DFT results

low-density amorphous InGaZnO$_{4}$ (5.24 g/cm³), Zn atom (neighbours O at 1.94, 2.06 and 2.17 Å; H at 1.61 Å; nearest metal Zn at 2.89 Å; 1.61 Å from the defect) at an O vacancy holding two H (charge 0; as two H on metals; the missing O was bonded to 2 Ga and 2 Zn; nearest metals Ga at 1.8 Å, Zn at 2.1 Å, Ga at 2.7 Å, Zn at 2.7 Å and Zn at 3.6 Å) by HSE06 ΔSCF on r²SCAN geometries (remark: not checked against measurements; a learned potential made the glass; includes a lasting rearrangement of the glass) => E$_{B}$(Zn 2p) − ⟨E$_{B}$(Zn 2p, defect-free film)⟩ -0.38 eV